Calculated properties

WIrO4 (Cmmm), +1% biaxial strain in the (100) plane | DFT-r2SCAN | average volume per atom 11.3 Å³ per atom
Y2RuZnC (P4/mmm), biaxial ε_∥ = -2%, (100) plane | DFT-PBEsol | average volume per atom 17.8 Å³ per atom
RbBeP (P6_3/mmc) | r2SCAN+D4 | average volume per atom 22.3 Å³ per atom
Co2Pt2Ni3Al7 (P4/mmm), +1% biaxial strain in the (001) plane | DFT-HSE06 | average volume per atom 12.4 Å³ per atom